We ran HSE06 on HgAgPO$_4$ (space group Fdd2) and found that its theoretical smallest valence-to-conduction band separation at the same k-point is 2.15 eV, its bandgap calculated with spin–orbit coupling (SOC) is 1.85 eV and its theoretical smallest same-k valence-to-conduction gap with SOC is 2.13 eV.